Simulation summary

clean Mo(110) vs. hydroxylated m-ZrO₂(-111) with 4.5 bridging OH/nm², initial uptake of MoO2Cl2 after the inhibitor butanal (100 Pa; a full layer wherever it stays), precursor gas at 10 Pa
functional: transition-state theory on optB88-vdW//r2SCAN+rVV10 (no better than guessing on published processes)
remark: r2SCAN+rVV10 missed its lab check on sticking probabilities; first steps on ideal surfaces, not a film's selectivity; this approach missed its lab check on selectivity; uptake on Mo(110) is rough; uptake on ZrO2 is rough
base-10 logarithm of the uptake rate on Mo(110) relative to ZrO₂ at 250 °C: -11.6
base-10 logarithm of the uptake rate on Mo(110) relative to ZrO₂ at 400 °C: -10.2